crystal & symmetry & theory & result \\
\hline
Ni$_{4}$Mo$_{2}$Ta$_{3}$ & I4/mmm & r²SCAN & density 12.70 g/cm³; energy above competing phases 37 meV/atom; cohesive energy 6.22 eV/atom; states at Fermi level 0.46 per eV per atom \\
Mg2HfTi2CN4 & R3m & LDA & shear modulus 166 GPa; Young's modulus 400 GPa \\